Simulation summary

ordered Ge0.25Si0.75 [P3m1, no. 156] / GFN1-xTB (tight binding) / volume per atom: 22.6 Å^3/atom
MgGeN2 [P3m1, no. 156] / RPBE / bulk modulus B: 111 GPa